Calculated properties

RPBE predicts that LuCu$_4$Al$_8$ (No. 139) has a D(E) averaged from about 0.4 eV below to about 0.4 eV above E$_F$ of 0.261 states/eV per atom.
DFT (LDA) gives TiGe (No. 166) (at the lattice parameters of PbGe) a calculated band gap of 0.00 eV.
DFT (PBE) gives Lu$_2$InGaO$_6$ (No. 187) a mean atomic volume of 13.4 A^3/atom.
PET-OMAD-S (machine-learned potential) predicts that GeSi$_3$ (No. 160) (pressurized to 1 GPa) has a minimum optical phonon frequency ω$_{min}$ at the Γ point (imaginary modes negative) of 82.27 cm⁻¹.
TPSS predicts that CoV$_2$ (No. 225) has a mean atomic volume of 13.9 A^3/atom.
PET-OMat-S (machine-learned potential) predicts that AgGaV$_2$O$_6$ (No. 123) has a minimum optical phonon frequency ω$_{min}$ at the Γ point (imaginary modes negative) of -279.9 cm⁻¹.
PET-OMat-S (machine-learned potential) gives Hf3As4 (I-43d) an E$_{form}$ of -0.76 eV/atom.
SevenNet-0 (machine-learned potential) predicts that NbRu (P4/mmm) (remark: without LO-TO splitting) has an ω$_{max}$(Γ) of 52 cm⁻¹.
r²SCAN+D3(BJ) gives TaNbS2Te2 (P3m1) an E$_{form}$ of -0.84 eV/atom.
AM05 gives Sb$_4$AlP$_2$As$_3$ (No. 119) (at the lattice parameters of In$_4$AlP$_2$As$_3$) a D(E) averaged from about 0.2 eV below to about 0.2 eV above E$_F$ of 0.451 states/eV per atom.
revPBE gives PtAg$_5$ (No. 164) a D(E) averaged from about 0.2 eV below to about 0.2 eV above E$_F$ of 0.298 states/eV per atom.
DFT (PBEsol) predicts that HfTiIr$_4$ (No. 216) has a mass density of 17.26 g/cm^3, an average nearest-neighbor distance of 2.714 Å, a lattice parameter a of 7.263 Å and an average nearest-neighbor distance at the 16-coordinate Hf site of 3.045 Å.
SevenNet-l3i5 (machine-learned potential) predicts that CoAl2Ni (Cm) has an E$_{form}$ of -0.60 eV/atom.
DFT (PBE) gives Si3Sn (P-4m2) a bulk modulus B of 70 GPa.
DFT (PBEsol) predicts that Li$_2$Fe$_2$PAs (No. 99) (ferromagnetic (100) planes stacked antiferromagnetically) has a magnetic moment of 0.00 Bohr magnetons per atom.
DFT (PBE) predicts that Hg$_2$CdSeTe$_2$ (No. 44) has a mean atomic volume of 34.5 A^3/atom.